Simulation summary

Task: estimate the BEEF-vdW result for CoGe2 (space group C2/m) (+3% biaxial strain in the (001) plane).
Answer: calculated band gap 0.0 eV
When unstrained CoGe2 (phase not stated) is measured, the band gap is 0 eV (metallic, no gap).

Q: What does HSE06 hybrid DFT give for Ru₃Si₂B₂ (space group Cmmm)?
A: The formation energy is -0.3 eV per atom.